Formula & Case & Functional & Remark & Log10 of the equilibrium fractional coverage by the intact molecule, ignoring reactions (250 °C) \\
\hline
amorphous TiO2 with 4.1 OH per nm² & H2 adsorbed on a full inhibitor layer of acetylacetone (enol) (bound by Hacac + OH* → C5H7O2* + H2O; 2.0 per nm²), 1.46 nm² cell, gas at 10 Pa & transition-state theory on r2SCAN+rVV10 & this method missed its lab check on layers' densities and losses; one patch of a glass that a learned potential made & -7.8 \\